DFT results

With r2SCAN, we obtain for NaAl3Si3O11 in P21/c, no. 14 a volume per atom of 12.6 Å3/atom.